DFT results

Q: What does DFT-r2SCAN give for cleavage along the (110) plane of cubic aluminium (Fm-3m) (cleaved between atomic layers spaced 1.41 Å apart)?
A: The traction at a rigid opening displacement of 0.15 Å is 7.41 GPa, the traction at a rigid opening displacement of 0.3 Å is 11.6 GPa, the traction at a rigid opening displacement of 0.45 Å is 13.6 GPa, the traction at a rigid opening displacement of 0.6 Å is 14.0 GPa, the traction at a rigid opening displacement of 0.8 Å is 13.0 GPa and the traction at a rigid opening displacement of 1.05 Å is 10.7 GPa.

Q: What does DFT-r2SCAN give for cleavage along the (110) plane of tetragonal moly disilicide (I4/mmm) (C11b crystal, both fracture surfaces (Mo+Si)-terminated, layer spacing 2.26 Å at the cleavage plane)?
A: The traction at a rigid opening displacement of 0.15 Å is 20.4 GPa, the traction at a rigid opening displacement of 0.3 Å is 31.0 GPa, the traction at a rigid opening displacement of 0.45 Å is 35.2 GPa, the traction at a rigid opening displacement of 0.53 Å is 35.8 GPa, the traction at a rigid opening displacement of 0.6 Å is 35.5 GPa and the traction at a rigid opening displacement of 0.8 Å is 32.3 GPa.

Q: What does DFT-r2SCAN give for cleavage along the (110) plane of cubic iron monoaluminide (Pm-3m) (iron and aluminum in the top layer of each fracture surface, split between planes spaced 2.01 Å apart) (remark: a lower, probably false magnetic state was set aside)?
A: The traction at a rigid opening displacement of 0.15 Å is 20.4 GPa, the traction at a rigid opening displacement of 0.3 Å is 32.0 GPa, the traction at a rigid opening displacement of 0.45 Å is 37.2 GPa, the traction at a rigid opening displacement of 0.6 Å is 38.2 GPa, the traction at a rigid opening displacement of 0.8 Å is 35.3 GPa and the traction at a rigid opening displacement of 1.05 Å is 28.1 GPa.

Q: What does DFT-r2SCAN give for cleavage along the (10-11) plane of trigonal silicon(IV) oxide (P3121) (alpha-quartz phase, O termination on both faces, corrugated cut with an interlock depth of 0.76 Å) (remark: the electronic state may change as the cut opens; this cut was chosen for its relaxed work, and a flat one may break fewer bonds; the indices depend on the axes' setting, which may be turned 180° about c from the usual one)?
A: The traction at a rigid opening displacement of 1.05 Å is 34.9 GPa, the traction at a rigid opening displacement of 1.4 Å is 24.4 GPa, the traction at a rigid opening displacement of 1.9 Å is 6.66 GPa, the traction at a rigid opening displacement of 2.6 Å is 1.78 GPa and the traction at a rigid opening displacement of 3.6 Å is 0.52 GPa.

Q: What does DFT-r2SCAN give for cleavage on the (100) plane of HfN (Fm-3m) (cut between atomic planes 2.26 Å apart, with Hf and N outermost on both sides)?
A: The traction at a rigid opening displacement of 0.15 Å is 22.8 GPa, the traction at a rigid opening displacement of 0.3 Å is 31.6 GPa, the traction at a rigid opening displacement of 0.45 Å is 33.0 GPa, the traction at a rigid opening displacement of 0.6 Å is 30.7 GPa, the traction at a rigid opening displacement of 0.8 Å is 24.8 GPa and the traction at a rigid opening displacement of 1.05 Å is 14.7 GPa.

Task: estimate the DFT-r2SCAN result for cleavage through a sheet of Ti on Cu sites in the (111) plane of Cu (Fm-3m) (4.52 Ti per nm² or 1 per 4 primitive cells of the plane, neutral cell, cut between atomic planes 2.06 Å apart).
Answer: traction at a rigid opening displacement of 0.25 Å 18.1 GPa, traction at a rigid opening displacement of 0.45 Å 21.9 GPa, traction at a rigid opening displacement of 0.51 Å 22.0 GPa, traction at a rigid opening displacement of 0.65 Å 21.4 GPa, traction at a rigid opening displacement of 0.9 Å 17.9 GPa and traction at a rigid opening displacement of 1.4 Å 10.7 GPa

Task: estimate the DFT-r2SCAN result for (111) cleavage with Ru replacing Pt atoms at the fracture plane in cubic platinum (Fm-3m) (Ru areal density 3.72 nm⁻², i.e. 1 per 4 in-plane primitive cells, uncharged cell, interlayer spacing 2.27 Å at the cut) (remark: a lower, probably false magnetic state was set aside).
Answer: traction at a rigid opening displacement of 0.25 Å 25.5 GPa, traction at a rigid opening displacement of 0.45 Å 30.1 GPa, traction at a rigid opening displacement of 0.65 Å 28.1 GPa, traction at a rigid opening displacement of 0.9 Å 22.4 GPa, traction at a rigid opening displacement of 1.4 Å 11.8 GPa and traction at a rigid opening displacement of 2.2 Å 3.62 GPa

Task: estimate the DFT-r2SCAN result for cleavage along the (100) plane of tetragonal barium titanium oxide (P4mm) (tetragonal perovskite structure, cut between atomic planes 1.99 Å apart, with Ti and O outermost on one side and Ba and O on the other) (remark: in r2SCAN the structure is unstable, or nearly so, even before it's strained).
Answer: traction at a rigid opening displacement of 0.15 Å 12.0 GPa, traction at a rigid opening displacement of 0.3 Å 16.9 GPa, traction at a rigid opening displacement of 0.45 Å 18.2 GPa, traction at a rigid opening displacement of 0.6 Å 17.7 GPa, traction at a rigid opening displacement of 0.8 Å 15.5 GPa and traction at a rigid opening displacement of 1.05 Å 12.2 GPa

Q: What does DFT-PBEsol give for cleavage along the (100) plane of cubic elemental iron (Im-3m) (cleaved between atomic layers spaced 1.39 Å apart)?
A: The traction at a rigid opening displacement of 1.4 Å is 20.5 GPa, the traction at a rigid opening displacement of 1.9 Å is 12.6 GPa, the traction at a rigid opening displacement of 2.6 Å is 5.92 GPa and the traction at a rigid opening displacement of 3.6 Å is 1.59 GPa.

Q: What does DFT-r2SCAN give for cleavage on the (0001) plane of SiC (P63mc) (4H polytype, cut between atomic planes 1.89 Å apart, with Si outermost on one side and C on the other)?
A: The traction at a rigid opening displacement of 0.15 Å is 35.1 GPa, the traction at a rigid opening displacement of 0.3 Å is 51.1 GPa, the traction at a rigid opening displacement of 0.45 Å is 56.8 GPa, the traction at a rigid opening displacement of 0.52 Å is 57.3 GPa, the traction at a rigid opening displacement of 0.6 Å is 56.9 GPa and the traction at a rigid opening displacement of 0.8 Å is 52.8 GPa.

Q: What does DFT-r2SCAN give for (0001) cleavage through a layer of interstitial B in hexagonal elemental ruthenium (P63/mmc) (B areal density 3.95 nm⁻², i.e. 1 per 4 in-plane primitive cells, uncharged cell, interlayer spacing 2.13 Å at the cut)?
A: The traction at a rigid opening displacement of 2.2 Å is 6.47 GPa.

Task: estimate the DFT-PBEsol result for (0001) cleavage with Nb replacing Co atoms at the fracture plane in hexagonal cobalt metal (P63/mmc) (Nb areal density 4.78 nm⁻², i.e. 1 per 4 in-plane primitive cells, uncharged cell, interlayer spacing 1.98 Å at the cut).
Answer: traction at a rigid opening displacement of 0.25 Å 26.7 GPa, traction at a rigid opening displacement of 0.45 Å 34.0 GPa, traction at a rigid opening displacement of 0.56 Å 34.9 GPa, traction at a rigid opening displacement of 0.65 Å 34.4 GPa, traction at a rigid opening displacement of 0.9 Å 30.4 GPa and traction at a rigid opening displacement of 1.4 Å 18.7 GPa

Q: What does DFT-r2SCAN give for cleavage along the (110) plane of cubic lead monotelluride (Fm-3m) (lead and tellurium in the top layer of each fracture surface, split between planes spaced 2.31 Å apart)?
A: The traction at a rigid opening displacement of 1.05 Å is 4.78 GPa, the traction at a rigid opening displacement of 1.4 Å is 3.66 GPa, the traction at a rigid opening displacement of 1.9 Å is 2.27 GPa, the traction at a rigid opening displacement of 2.6 Å is 1.03 GPa and the traction at a rigid opening displacement of 3.6 Å is 0.32 GPa.

Q: What does DFT-r2SCAN give for cleavage on the (111) plane of CeO2 (Fm-3m) (fluorite-type structure, cut between atomic planes 1.57 Å apart, with O outermost on both sides)?
A: The traction at a rigid opening displacement of 1.05 Å is 8.34 GPa, the traction at a rigid opening displacement of 1.4 Å is 5.00 GPa, the traction at a rigid opening displacement of 1.9 Å is 2.28 GPa, the traction at a rigid opening displacement of 2.6 Å is 0.71 GPa and the traction at a rigid opening displacement of 3.6 Å is 0.12 GPa.

Task: estimate the DFT-r2SCAN result for cleavage along the (11-20) plane of rhombohedral aluminium oxide (R-3c) (corundum structure, cleaved between layers 0.54 Å apart, both surfaces O-terminated).
Answer: traction at a rigid opening displacement of 0.15 Å 32.0 GPa, traction at a rigid opening displacement of 0.3 Å 46.1 GPa, traction at a rigid opening displacement of 0.45 Å 49.7 GPa, traction at a rigid opening displacement of 0.6 Å 47.5 GPa, traction at a rigid opening displacement of 0.8 Å 40.6 GPa and traction at a rigid opening displacement of 1.05 Å 30.2 GPa

Task: estimate the DFT-r2SCAN result for cleavage through a sheet of interstitial H in the (110) plane of InP (F-43m) (4.05 H per nm² or 1 per primitive cell of the plane, neutral cell, cut between atomic planes 2.09 Å apart, with In and P outermost on both sides).
Answer: traction at a rigid opening displacement of 0.25 Å 8.93 GPa, traction at a rigid opening displacement of 0.45 Å 11.3 GPa, traction at a rigid opening displacement of 0.55 Å 11.5 GPa, traction at a rigid opening displacement of 0.65 Å 11.3 GPa, traction at a rigid opening displacement of 0.9 Å 9.83 GPa and traction at a rigid opening displacement of 1.4 Å 5.75 GPa

Task: estimate the DFT-r2SCAN result for cleavage along the (210) plane of cubic ruthenium monoaluminide (Pm-3m) (cleaved between atomic layers 0.67 Å apart, one surface Ru-terminated and the other Al-terminated) (remark: r2SCAN probably overstates the clean faces' magnetism).
Answer: traction at a rigid opening displacement of 0.15 Å 18.2 GPa, traction at a rigid opening displacement of 0.3 Å 29.0 GPa, traction at a rigid opening displacement of 0.45 Å 34.3 GPa, traction at a rigid opening displacement of 0.6 Å 36.0 GPa, traction at a rigid opening displacement of 0.8 Å 33.9 GPa and traction at a rigid opening displacement of 1.05 Å 29.0 GPa

Q: What does DFT-r2SCAN give for cleavage along the (210) plane of cubic titanium(III) nitride (Fm-3m) (titanium and nitrogen in the top layer of each fracture surface, split between planes spaced 0.95 Å apart) (remark: r2SCAN probably overstates the clean faces' magnetism)?
A: The traction at a rigid opening displacement of 0.15 Å is 25.1 GPa, the traction at a rigid opening displacement of 0.3 Å is 37.0 GPa, the traction at a rigid opening displacement of 0.45 Å is 40.8 GPa, the traction at a rigid opening displacement of 0.49 Å is 41.0 GPa, the traction at a rigid opening displacement of 0.6 Å is 40.0 GPa and the traction at a rigid opening displacement of 0.8 Å is 35.2 GPa.

Task: estimate the DFT-r2SCAN result for cleavage along the (110) plane of tetragonal titanium trialuminide (I4/mmm) (D022 structure, cut between atomic planes 1.35 Å apart, with Al outermost on one side and Ti and Al on the other) (remark: r2SCAN probably overstates the clean faces' magnetism).
Answer: traction at a rigid opening displacement of 0.15 Å 13.4 GPa, traction at a rigid opening displacement of 0.3 Å 20.9 GPa, traction at a rigid opening displacement of 0.45 Å 24.7 GPa, traction at a rigid opening displacement of 0.6 Å 25.9 GPa, traction at a rigid opening displacement of 0.8 Å 25.1 GPa and traction at a rigid opening displacement of 1.05 Å 21.8 GPa

Q: What does DFT-r2SCAN give for cleavage along the (101) plane of tetragonal diplatinum silicide (I4/mmm) (cut between atomic planes 1.64 Å apart, with Pt outermost on both sides)?
A: The traction at a rigid opening displacement of 1.4 Å is 10.5 GPa, the traction at a rigid opening displacement of 1.9 Å is 5.40 GPa, the traction at a rigid opening displacement of 2.6 Å is 2.00 GPa and the traction at a rigid opening displacement of 3.6 Å is 0.46 GPa.

Q: What does DFT-r2SCAN give for cleavage along the (001) plane of tetragonal magnesium difluoride (P42/mnm) (rutile-type, interlayer spacing 1.52 Å at the cleavage plane, Mg and F in the top layer of each surface)?
A: The traction at a rigid opening displacement of 0.15 Å is 13.1 GPa, the traction at a rigid opening displacement of 0.3 Å is 19.4 GPa, the traction at a rigid opening displacement of 0.45 Å is 21.4 GPa, the traction at a rigid opening displacement of 0.49 Å is 21.5 GPa, the traction at a rigid opening displacement of 0.6 Å is 21.1 GPa and the traction at a rigid opening displacement of 0.8 Å is 18.7 GPa.

Task: estimate the DFT-r2SCAN result for (111) cleavage with Ti replacing Si atoms at the fracture plane in cubic elemental silicon (Fd-3m) (Ti areal density 1.95 nm⁻², i.e. 1 per 4 in-plane primitive cells, uncharged cell, interlayer spacing 2.36 Å at the cut).
Answer: traction at a rigid opening displacement of 0.25 Å 15.7 GPa, traction at a rigid opening displacement of 0.45 Å 19.8 GPa, traction at a rigid opening displacement of 0.6 Å 20.5 GPa, traction at a rigid opening displacement of 0.65 Å 20.5 GPa, traction at a rigid opening displacement of 0.9 Å 18.9 GPa and traction at a rigid opening displacement of 1.4 Å 13.1 GPa

Task: estimate the DFT-r2SCAN result for cleavage along the (110) plane of cubic aluminium arsenide (F-43m) (aluminum and arsenic in the top layer of each fracture surface, split between planes spaced 2.01 Å apart).
Answer: traction at a rigid opening displacement of 0.15 Å 8.40 GPa, traction at a rigid opening displacement of 0.3 Å 13.6 GPa, traction at a rigid opening displacement of 0.45 Å 16.3 GPa, traction at a rigid opening displacement of 0.6 Å 17.4 GPa, traction at a rigid opening displacement of 0.66 Å 17.5 GPa and traction at a rigid opening displacement of 0.8 Å 17.1 GPa

Q: What does DFT-r2SCAN give for (10-10) cleavage with Be replacing Al atoms at the fracture plane in hexagonal aluminium nitride (P63mc) (wurtzite phase, Be areal density 1.62 nm⁻², i.e. 1 per 4 in-plane primitive cells, no net charge, cleavage between atomic layers separated by 1.79 Å, mixed Al/N termination on each side)?
A: The traction at a rigid opening displacement of 0.25 Å is 37.3 GPa, the traction at a rigid opening displacement of 0.45 Å is 43.3 GPa, the traction at a rigid opening displacement of 0.65 Å is 40.9 GPa, the traction at a rigid opening displacement of 0.9 Å is 33.6 GPa, the traction at a rigid opening displacement of 1.4 Å is 18.6 GPa and the traction at a rigid opening displacement of 2.2 Å is 5.92 GPa.